First-principles data

VFe2Pt3, (110) surface slab, t_film ≈ 8 Å, surface ∥ parent {110}_tet by BEEF-vdW -> electron work function 5.05 eV
Zr2TaFe, (110) surface slab, thickness of about 9 Å, with substitution of the outermost Fe by Co by BLYP -> electron work function 2.89 eV
Ti4C3Bi (R-3m), (11-20) slab, t_film = 7.9 Å by HSE12 -> electron work function 3.64 eV
CaAuZn3 (I4mm), (100) slab, t_film = 8.1 Å by r2SCAN+SOC -> electron work function 3.59 eV
MgAuIn, (110) surface slab, thickness of about 9 Å, with substitution of the outermost Au by Hg by PBEsol+D3(BJ) -> electron work function 4.16 eV
BaRh2In (P6_3/mmc), (10-10) slab, t_film = 8.0 Å by HISS -> electron work function 2.79 eV
MgCu2Zn4 (R-3m), (0001) slab, t_film = 12.4 Å by PBEsol+D3(BJ) -> electron work function 4.01 eV
Fe4Pt4Ni (I4/mmm), (100) slab, t_film = 8.1 Å by DFT (r2SCAN) -> electron work function 4.66 eV